First-principles data

1. zinc tantalum nitride Zn2TaN3 (#36): DFT-r2SCAN phonon frequency ω of the strongest Raman-active mode with ω > 50 cm⁻¹ 819 cm^-1, Raman scattering efficiency of the strongest peak above 50 cm⁻¹ 760.1 10⁻⁹ per cm and steradian, total Raman dS/dΩ (non-LO modes with ω > 50 cm⁻¹) 1360.4 10⁻⁹ per cm and steradian, area of the dominant Raman line normalised to that of the whole spectrum 56 %, highest zone-centre vibrational wavenumber excluding the longitudinal-optical (LO) shift 845 cm^-1
2. orthorhombic BaCl2: DFT-r2SCAN phonon frequency ω of the strongest Raman-active mode with ω > 50 cm⁻¹ 185 cm^-1, Raman scattering efficiency of the strongest peak above 50 cm⁻¹ 21.0 10⁻⁹ per cm and steradian, total Raman dS/dΩ (non-LO modes with ω > 50 cm⁻¹) 151.8 10⁻⁹ per cm and steradian, area of the dominant Raman line normalised to that of the whole spectrum 14 %, highest zone-centre vibrational wavenumber excluding the longitudinal-optical (LO) shift 204 cm^-1
3. tetragonal PbTiO3 (#99): DFT-r2SCAN (remark: with a line 86% as strong at 513 cm⁻¹) phonon frequency ω of the strongest Raman-active mode with ω > 50 cm⁻¹ 248 cm^-1